Computed values

Compound & Symmetry & Functional & Remark & Mixing energy relative to AlN and ScN in the P63mc structure [meV atom⁻¹] \\
\hline
ordered Sc0.5Al0.5N & C2/m & PBEsol & doubtful: the cell and its end members may not have kept one structure & 119.7 \\